{"compound": "ScNi6Si6", "space_group": "P-31m, No. 162", "system": "Cu-for-Ni substitution (CuNi), 1 in 18", "method": "HSE06", "density of states within about 0.4 eV of the Fermi energy [states/eV per atom]": 0.309}
{"compound": "Cr3MnO8", "space_group": "Cm, No. 8", "method": "r2SCAN", "bulk modulus K [GPa]": 186}